When a neutral C vacancy (site 1 of 8) in SiC4 [R3m] (40-atom cell, Si-rich) is calculated with PBE+D3 (remark: doubtful: it includes the strain energy of another functional's geometry), the ΔE_f is 4.06 eV.